First-principles data

With r2SCAN+rVV10, we obtain for a single Rh adatom on clean α-Al<sub>2</sub>O<sub>3</sub>(0001) a d<sub>min</sub>(adatom–O) at the lowest-energy adsorption site of 2.11 angstrom, an adatom z coordinate at its ground-state site, with the clean surface's topmost atom at z = 0 of 1.67 angstrom, a net atomic charge from Bader analysis at the most stable site of -0.06 e and an adatom local spin magnetic moment, magnitude, by Hirshfeld analysis at the energetically most favourable site of 1.07 Bohr magnetons.